Computed values

Q: What does r2SCAN+U with the gap of HSE06, with independent particles give for CuCoO$_{2}$ delafossite (gap: HSE06, wavelength: 246, period: 100, width: 30, height: 150)?
A: The film's refractive index n at 246 nm is 2.85 and the film's extinction coefficient k at 246 nm is 1.72.

Task: estimate the HSE result for monoclinic Ca$_{2}$Te$_{7}$O$_{16}$ [C2, monoclinic].
Answer: calculated band gap 4.20 eV

Q: What does r²SCAN give for monoclinic tristrontium magnesium disilicate [C2/c, monoclinic]?
A: The net magnetic moment is 0.00 μB/atom.

Task: estimate the r2SCAN+rVV10 result for tetragonal SrSe$_{3}$ [P-42$_{1}$m, tetragonal].
Answer: volume 25.6 Å³/atom

Q: What does QSGW with the vertex give for 3C-SiC [F-43m]?
A: The band gap by QSGW with the vertex is 2.78 eV and the least direct gap by QSGW with the vertex is 6.12 eV.
In the lab, it shows a band gap of 2.3 eV (β, sphalerite, 298 K) and a smallest direct gap of 6.0 eV (3C, 298 K).

Task: estimate the r2SCAN+rVV10 result for trigonal Ag$_{2}$Sn [P-3m1, trigonal].
Answer: volume 19.8 Å³/atom

Q: What does Meep, on r2SCAN+D4 give for tetragonal NbGaSi [I4$_{1}$/amd, tetragonal]?
A: The wire-grid extinction ratio at 365 nm is 51.8 dB and the wire-grid transmittance at 365 nm is 59 %.

Q: What does DD-RSH-CAM with spin-orbit coupling give for chalcopyrite BeGeAs$_{2}$?
A: The calculated band gap is 1.17 eV.

Task: estimate the r²SCAN result for the (010) surface plane of triclinic FeMo$_{3}$S$_{4}$ [P-1, triclinic].
Answer: surface energy 0.40 J/m2

Q: What does HSE give for tetragonal MgGa$_{2}$SnN$_{4}$ [I-42m, tetragonal]?
A: The calculated least direct gap is 2.40 eV and the calculated band gap with spin-orbit coupling is 2.40 eV.

Task: estimate the r²SCAN result for the (001) surface plane of tetragonal RbBa$_{2}$Bi$_{2}$O$_{7}$ [I4/mmm, tetragonal].
Answer: surface energy 0.48 J/m2

Q: What does r²SCAN give for trigonal Ag$_{3}$Zn$_{5}$Al$_{3}$ [P3m1, trigonal]?
A: The density is 6.89 g/cm³, the energy above competing phases is 104 meV/atom, the cohesive energy is 2.36 eV/atom and the states at Fermi level is 0.25 per eV per atom.

Task: estimate the r²SCAN result for the (10-2) surface plane of monoclinic tricalcium tungstate [P2$_{1}$/c, monoclinic] (remark: perhaps lowered by a distortion).
Answer: surface energy 1.14 J/m2

Q: What does r²SCAN give for monoclinic Pb$_{3}$BiNiNb$_{3}$O$_{13}$ [Pc, monoclinic]?
A: The net magnetic moment is 0.00 μB/atom.

Q: What does HSE give for orthorhombic CoRhSe$_{3}$ [Pna2$_{1}$, orthorhombic]?
A: The calculated least direct gap is 0.32 eV.

Task: estimate the r2SCAN+U result for rhombohedral BeFeGeO$_{4}$ [R3, rhombohedral].
Answer: shear modulus 42 GPa and Young's modulus 114 GPa

Q: What does HSE06 with spin-orbit coupling give for chalcopyrite CdSnAs2 [I-42d]?
A: The band gap by HSE06 with spin-orbit coupling is 0.35 eV and the inversion energy by HSE06 (negative if inverted) is 0.35 eV.

Task: estimate the HSE result for InGa4S5 [Pnnm].
Answer: calculated band gap 2.48 eV

Q: What does r²SCAN give for the (331) surface plane of cubic Ca$_{2}$InPb [Fm-3m, cubic]?
A: The work function is 3.25 eV.

Q: What does HSE06+D3 give for orthorhombic iodine trichloride [P2$_{1}$2$_{1}$2$_{1}$, orthorhombic]?
A: The calculated least direct gap is 3.32 eV and the density is 3.21 g/cm³.
Experimentally, ICl3 (triclinic, P-1) has a density of 3.2 g/cm³ (298 K).

Task: estimate the HSE result for orthorhombic CuBe$_{2}$BS$_{4}$ [Pmn2$_{1}$, orthorhombic] (temperature: 300).
Answer: lattice thermal conductivity along c at 300 K by the Boltzmann equation in HSE06 19.44 W/(m K)

Q: What does r2SCAN, with independent particles give for tetragonal BaIr$_{2}$P$_{2}$ [I4/mmm, tetragonal]?
A: The film's extinction coefficient k at 193 nm is 1.70, the film's refractive index n at 193 nm is 1.87 and the thickness for an optical density of 3 at 193 nm is 63 nm.

Task: estimate the r²SCAN result for orthorhombic ScAlN$_{2}$ [Pmc2$_{1}$, orthorhombic].
Answer: static dielectric constant 11.9

Task: estimate the HSE result for Sr12Sn4OS15 [I-43m].
Answer: calculated band gap 1.47 eV